Task: estimate the the study of a defect (r2SCAN, against HSE06's band edges) result for As in an interstitial position (As_{i}) in Zn2SiO4 (zinc silicate) (I-42d).
Answer: mid-gap defect formation energy in the most favourable chemical-potential limit 3.92 eV and formation energy of the interstitial with the Fermi level at midgap, referenced to the pure element 3.92 eV

Q: What does the study of a defect (r2SCAN, against HSE06's band edges) give for Pt on Zr's site in monoclinic ZrO2 (P21/c)?
A: The mid-gap defect formation energy in the most favourable chemical-potential limit is 1.60 eV.

Task: estimate the the study of a defect (r2SCAN, against HSE06's band edges, with one trapped carrier's self-interaction removed) result for Zr on Bi's site in Bi2Mg4O9 (P-3c1).
Answer: mid-gap defect formation energy in the most favourable chemical-potential limit 1.56 eV

Q: What does the study of a defect (r2SCAN, against HSE06's band edges) give for Lu at the Sn position (LuSn) in MgBeSn2P4 (magnesium beryllium tin phosphide) (I-4)?
A: The mid-gap defect formation energy in the most favourable chemical-potential limit is 1.86 eV and the formation energy of the defect on its preferred site (Fermi level at midgap, most favourable chemical potentials) is 1.86 eV.

Q: What does the study of a defect (r2SCAN, against HSE06's band edges) give for Ga on Ge's site in Cu2GeO3 (Cc)?
A: The mid-gap defect formation energy in the most favourable chemical-potential limit is -0.02 eV and the formation energy of the defect on its preferred site (Fermi level at midgap, most favourable chemical potentials) is -0.02 eV.

Task: estimate the the study of a defect (r2SCAN, against HSE06's band edges) result for Na in an interstitial position (Na_{i}) in Ba5Sc6O14 (barium scandium oxide) (Cmc2_1).
Answer: mid-gap defect formation energy in the most favourable chemical-potential limit -0.82 eV and formation energy of the interstitial with the Fermi level at midgap, referenced to the pure element -0.82 eV

Q: What does the study of a defect (r2SCAN+rVV10, against HSE06's band edges) give for Co in an interstitial position (Co_{i}) in Sn2Te5 (tin telluride) (C2/m)?
A: The mid-gap defect formation energy in the most favourable chemical-potential limit is 1.67 eV and the formation energy of the interstitial with the Fermi level at midgap, referenced to the pure element is 1.09 eV.

Q: What does the study of a defect (r2SCAN, against HSE06's band edges) give for Sb at the P position (SbP) in chalcopyrite-type zinc germanium phosphide?
A: The mid-gap defect formation energy in the most favourable chemical-potential limit is 0.62 eV.

Q: What does the study of a defect (r2SCAN, against HSE06's band edges) give for Cd at the Si position (CdSi) in NiSi64 (nickel silicide) (R-3m)?
A: The mid-gap defect formation energy in the most favourable chemical-potential limit is 1.96 eV.

Task: estimate the the study of a defect (r2SCAN, against HSE06's band edges) result for Ir on Sn's site in Ca7SnN6 (Ibam).
Answer: mid-gap defect formation energy in the most favourable chemical-potential limit 0.79 eV

Task: estimate the the study of a defect (r2SCAN, against HSE06's band edges) result for interstitial Ni in Sn3GeO8 (Immm).
Answer: mid-gap defect formation energy in the most favourable chemical-potential limit -0.17 eV and formation energy of the interstitial with the Fermi level at midgap, referenced to the pure element -0.28 eV

Task: estimate the the study of a defect (r2SCAN, against HSE06's band edges) result for interstitial Zn (Zn_{i}) in Cu10Hg3Zn2Sn5S20 (C2).
Answer: mid-gap defect formation energy in the most favourable chemical-potential limit 2.09 eV and formation energy of the interstitial with the Fermi level at midgap, referenced to the pure element 0.61 eV